Simulation summary

Crystal  Symmetry  System  Method  Remark  Result  lab value
TiWO$_5$ (titanium tungsten oxide)  No. 26  +1% biaxial strain in the (001) plane  PBE  -  total energy per atom referenced to zero strain 0.294 meV atom⁻¹; avg. in-plane stress (+ = tension) 0.561 GPa  -
HfVRuN$_3$ (hafnium vanadium ruthenium nitride)  No. 156  at 4.5 GPa  PBE  doubtful: the cell's symmetry or starting geometry may have kept it from a lower structure  density of states N(E) averaged over approximately E$_F$ ± 0.2 eV 0.514 states/eV per atom  -
NiAs-type AlAs  P63/mmc  -  GFN1-xTB (tight binding)  doubtful: it relaxed to a cell whose proportions differ from the given one's by over 8%  Debye temperature derived from elastic moduli 297.7 K  AlAs (sphalerite, F-43m): Debye temperature 400 K
α-rhombohedral B  -  +1.5% uniaxial strain along [1-100]  r2SCAN  -  average transverse strain -0.198 %  -
InGaS$_2$ (indium gallium sulfide)  No. 187  on the lattice of InGaSe2  PBE+D3(BJ)  without LO-TO splitting  ω$_{max}$(Γ) 299 cm⁻¹  -
SbAlP2  P-4m2  -  PBE  doubtful: the cell is unstable against strain in DFT  elastic stiffness constant C$_{11}$ 69.28 GPa; elastic stiffness constant C$_{12}$ 38.01 GPa; elastic stiffness constant C$_{13}$ 50.35 GPa; elastic stiffness constant C$_{33}$ 92.28 GPa; elastic stiffness constant C$_{44}$ -57.46 GPa  -
B2 RuAl  Pm-3m  -  r2SCAN  without LO-TO splitting  ω$_{max}$(Γ) 325 cm⁻¹  -
In2NBr  R3m  on the lattice of In2NI  r2SCAN+D3(BJ)  -  computed minimum vertical band gap 0.613 eV  -